Within PBEsol, Cd3PbS4 (Cm, #8) is found to have a calculated band gap of 1.29 eV.

Within PBEsol, Al2CTe (I-42d, #122) is found to have a conduction-band effective mass of 0.29 m_0.

Al2AsInP2 (I-4m2, #119) (-3% biaxial strain parallel to (110)) was studied in GFN1-xTB (tight binding), where its energy relative to the unstrained structure equals 12.04 meV per atom and its average in-plane stress (σxx + σyy)/2 (tensile > 0) equals -2.929 GPa.

Na2Rb2Se4Ti (C222, #21) was studied in r2SCAN (remark: doubtful), where its conduction-band effective mass equals 2.15 m_0.

Within PBEsol, Cl4Cs2I2Sn (I4/mmm, #139) is found to have a calculated band gap of 1.16 eV.

Within PET-OMat-S (machine-learned potential), SnGeSeTe (R3m) (at 1.5 GPa) is found to have a cell volume per atom of 27.1 Å^3/atom.

Within HSE06, S2TeZn3 (I2_12_12_1, #24) (+1% biaxial strain parallel to (001)) is found to have a calculated band gap of 1.95 eV.

Within PBEsol, As4Ga5Sb (Imm2, #44) is found to have a bulk modulus B of 64 GPa.

Within PET-OMat-S (machine-learned potential), AlCl2F2K (P4/mmm, #123) (remark: without LO-TO splitting) is found to have a highest phonon wavenumber at q = 0 (without LO–TO splitting) of 505 cm⁻¹.

Within PBEsol+D3, AuH5Na2 (I4mm, #107) (remark: without LO-TO splitting) is found to have a highest phonon wavenumber at q = 0 (without LO–TO splitting) of 2001 cm⁻¹.

Au3B2Ba (P6/mmm, #191) was studied in HSE06, where its density of states within about 0.2 eV of the Fermi energy equals 0.305 states/eV per atom.

Within PET-OMat-S (machine-learned potential), GeSiW (C2/c, #15) is found to have an E_f of 0.01 eV/atom.